Calculated properties

Q: What does DFT-r2SCAN give for tetragonal Cr₂Ga [I4/mmm, No. 139]?
A: The G is 96 GPa and the elastic modulus (E) is 217 GPa.

Q: What does DFT-r2SCAN give for Ir8As23N [Pm]?
A: The G is 92 GPa and the elastic modulus (E) is 227 GPa.